Simulation summary

tetragonal ordered InP0.6As0.4 [I-4m2], silicon at the indium position (Si_In) (site 2 of 3), doped with 20% silicon
functional: PBEsol
remark: doubtful
net spin moment of the cell: 0.335 μB
largest spin moment on one atom: 0.089 μB

trigonal Al2Ga3InN6 [P3m1], neutral vacancy on the nitrogen sublattice (V_N) (site 4 of 6), supercell size: 36 atoms
functional: PBE
remark: doubtful
net spin moment of the cell: 0.125 μB
largest spin moment on one atom: 0.016 μB

scheelite-type LuO4V [I41/a], neutral hydrogen in an interstitial position (H_i), supercell size: 24 atoms
functional: rSCAN
net spin moment of the cell: 1 μB
largest spin moment on one atom: 0.936 μB

trigonal Ga2In2SSe3 [P3m1], phosphorus at the sulfur position (P_S), 1 out of 4
functional: r2SCAN
remark: doubtful: the moment doesn't fit the electron count, so bands are partly filled on this k-mesh
net spin moment of the cell: 0.556 μB
largest spin moment on one atom: 0.080 μB

trigonal Se6Sn2Ti [P-3m1], antimony at the tin position (Sb_Sn), 1 out of 8
functional: PBE+D3(BJ)
remark: doubtful: the moment doesn't fit the electron count, so bands are partly filled on this k-mesh
net spin moment of the cell: 0.645 μB
largest spin moment on one atom: 0.058 μB

trigonal Cd3Mg3SeTe5 [P3m1], indium at the cadmium position (In_Cd) (site 2 of 3), doped with 11.1% indium
functional: HSEsol
remark: doubtful
net spin moment of the cell: 0.500 μB
largest spin moment on one atom: 0.130 μB

hexagonal CaCdGeP2 [P63mc], gold at the cadmium position (Au_Cd), 1 out of 6
functional: r2SCAN
remark: doubtful: the moment doesn't fit the electron count, so bands are partly filled on this k-mesh
net spin moment of the cell: 0.556 μB
largest spin moment on one atom: 0.043 μB

rhombohedral ordered Mg0.8Zn0.2O [R-3m], neutral vacancy on the zinc sublattice (V_Zn), supercell size: 40 atoms
functional: PBEsol
remark: doubtful: two programs disagree under PBEsol
net spin moment of the cell: 1.998 μB
largest spin moment on one atom: 0.202 μB

GeSi2N4 [Cc], Al substituting for Ge, 1 in 4
functional: PBEsol
remark: doubtful
net spin moment of the cell: 0.998 μB

vacancy-ordered double perovskite Rb2PtCl6 [Fm-3m], Se substituting for Cl, 4.17% Se
functional: PBEsol
net spin moment of the cell: 1 μB
largest spin moment on one atom: 0.484 μB

monoclinic Al2Ga3In3N8 [Cm], neutral vacancy on the indium sublattice (V_In) (site 3 of 3), supercell size: 32 atoms
functional: r²SCAN+D3(BJ)-ATM
net spin moment of the cell: 3 μB
largest spin moment on one atom: 0.613 μB

monoclinic MnO6V2 [C2/m], neutral interstitial oxygen (O_i), supercell size: 27 atoms
functional: PBEsol+U
net spin moment of the cell: 15 μB
largest spin moment on one atom: 4.527 μB

ScCl3 [R-3], Zr substituting for Sc, 25% Zr
functional: LDA
net spin moment of the cell: 1 μB
largest spin moment on one atom: 0.628 μB

orthorhombic O6Pb2ScTa [Amm2], neutral antisite tantalum on the lead sublattice (Ta_Pb), supercell size: 30 atoms
functional: optB88-vdW
remark: doubtful
net spin moment of the cell: 0.272 μB
largest spin moment on one atom: 0.084 μB

rhombohedral ordered Ge1.5Si1.5N4 [R3], aluminum at the germanium position (Al_Ge), 1 out of 6
functional: PBE+D3
remark: doubtful
net spin moment of the cell: 0.000 μB
largest spin moment on one atom: 0.000 μB

tetragonal CuMnSb [I-4m2], neutral vacancy on the antimony sublattice (V_Sb), supercell size: 24 atoms
functional: HSE06
net spin moment of the cell: 0.234 μB
largest spin moment on one atom: 4.360 μB

C15 Co2Ti, molybdenum at the titanium position (Mo_Ti), 1 out of 8
functional: rSCAN
remark: doubtful
net spin moment of the cell: 17.84 μB

hexagonal NY [P63/mmc], neutral vacancy on the yttrium sublattice (V_Y), supercell size: 48 atoms
functional: HSE06
remark: doubtful
net spin moment of the cell: 1 μB

monoclinic C3O8Sn [C2], aluminum at the carbon position (Al_C) (site 2 of 2), 1 out of 6
functional: PBEsol
net spin moment of the cell: 1 μB
largest spin moment on one atom: 0.165 μB

SrTiO3 [R3m], Fe substituting for Ti, 1 in 7
functional: revPBE
net spin moment of the cell: 4 μB
largest spin moment on one atom: 3.153 μB

NiO [R-3m], Fe substituting for Ni, 1 in 14
functional: PBEsol
remark: doubtful: the moment doesn't fit the electron count, so bands are partly filled on this k-mesh
net spin moment of the cell: 2.443 μB
largest spin moment on one atom: 3.469 μB

orthorhombic ClLi [Immm], selenium at the chlorine position (Se_Cl), +1.6% (110) epitaxial strain, dopant fraction 1/16
functional: PBE+D3(BJ)
net spin moment of the cell: 1 μB
largest spin moment on one atom: 0.329 μB

Heusler AlCrFe2, neutral antisite chromium on the iron sublattice (Cr_Fe), supercell size: 32 atoms
functional: PBEsol
net spin moment of the cell: 0.012 μB
largest spin moment on one atom: 0.003 μB

monoclinic CdMg3O6Zn2 [Pm], neutral vacancy on the zinc sublattice (V_Zn) (site 2 of 2), supercell size: 24 atoms
functional: revTPSS
net spin moment of the cell: 1.999 μB
largest spin moment on one atom: 0.408 μB

H2FeO2, Ga substituting for Fe in a sheet, 1 in 7
functional: PBEsol
remark: doubtful: the moment doesn't fit the electron count, so bands are partly filled on this k-mesh
net spin moment of the cell: 23.22 μB
largest spin moment on one atom: 3.475 μB

alpha-Cr2O3, neutral vacancy on the chromium sublattice (V_Cr), supercell size: 40 atoms
functional: r²SCAN+rVV10
net spin moment of the cell: 0.000 μB
largest spin moment on one atom: 2.779 μB

orthorhombic LiO3Ta [Cmcm], fluorine at the oxygen position (F_O) (next to 2 Li and 1 Ta), doped with 16.7% fluorine
functional: r2SCAN
remark: doubtful
net spin moment of the cell: 0.216 μB
largest spin moment on one atom: 0.094 μB

β-GaSe, neutral copper in an interstitial position (Cu_i), supercell size: 32 atoms
functional: PBE+D3(BJ)
remark: doubtful: the moment doesn't fit the electron count, so bands are partly filled on this k-mesh
net spin moment of the cell: 0.509 μB
largest spin moment on one atom: 0.019 μB

trigonal ordered Ga0.5Al0.5P [P3m1], cadmium at the gallium position (Cd_Ga), 1 out of 9
functional: PBE+D3(BJ)
remark: doubtful
net spin moment of the cell: 0.208 μB
largest spin moment on one atom: 0.034 μB

tetragonal O6PbSrTi2 [I4mm], gallium at the lead position (Ga_Pb), 1 out of 4
functional: PBE
net spin moment of the cell: 0.999 μB

orthorhombic S4SnSr2 [Ama2], neutral vacancy on the strontium sublattice (V_Sr) (8-fold site), supercell size: 28 atoms
functional: HSE03
remark: doubtful: the k-mesh, or the interpolation on it, may be too coarse
net spin moment of the cell: 0.000 μB
largest spin moment on one atom: 0.131 μB

rhombohedral ordered CdSe0.5Te0.5 [R3m], bismuth at the selenium position (Bi_Se), 1 out of 7
functional: LDA
remark: doubtful: the moment doesn't fit the electron count, so bands are partly filled on this k-mesh
net spin moment of the cell: 0.685 μB
largest spin moment on one atom: 0.106 μB